Computed values

| Formula | System | Method | Remark | Long-range migration barrier from the deepest site (charge +1) [eV] |
|---|---|---|---|---|
| a-In-Si-Zn-O (In:Si:Zn = 3:1:2) containing an H_i defect | sample-averaged | HSE06 | a learned potential made the glass; the activation energy is too high, to judge by measurements on In-Ga-Zn oxides | 1.23 |